When the reaction HCl(g) → Cl* + H* (dissociative adsorption; Cl goes to the Ga adatom and H to the N rest atom) at an adatom and the nearest rest atom (bare Ga and bare N) on clean (2×2)-reconstructed GaN(000-1) with gallium adatoms (1.05 nm² surface cell) is calculated with r²SCAN+rVV10, the new Cl-Ga bond length in the product is 2.13 angstrom and the new H-N bond length in the product is 1.02 angstrom.